First-principles data

At the r²SCAN level, an O atom (bonded to 2 Ga and 1 Zn at 1.87 to 2.04 Å) in amorphous Ga-Zn-O with Ga:Zn = 1:2 (defect-free, melt-quenched sample 2) (remark: such values missed their lab check; a learned potential made the glass) shows a quadrupole coupling C_Q of ¹⁷O of 5.26 MHz and a field-gradient asymmetry η of 0.21. According to scalar-relativistic MP2, an isolated pair of neutral Ni and Mo atoms (lowest electronic state found, head-on collision, by centre-of-mass energy) (remark: not checked against measurements) has a distance of closest approach (at 1000 eV) of 0.602 Å and a distance of closest approach (at 3000 eV) of 0.4243 Å. At the PBE0-D3(BJ)//ωB97X-D3(BJ) level, gaseous RuCl2(CO) (name: carbonyldichlororuthenium) (remark: not checked against measurements) shows a vertical ionization energy of 9.41 eV, a vertical electron affinity of 2.90 eV, an adiabatic electron affinity of 3.07 eV and an anion vertical detachment energy of 3.19 eV. At the r²SCAN ΔSCF on r²SCAN+rVV10 geometries level, a C atom (bonded to 3 H and C) of intact adsorbed BuSH on bare Ru(0001) (coverage 0.99 per nm²) (remark: not checked against measurements; at best metastable, as a reacted form is lower) shows an initial-state part of the C 1s shift (relative to C bonded to 3 H and C in gaseous BuSH, after adding the adsorbate-free surface's work function) of 0.80 eV.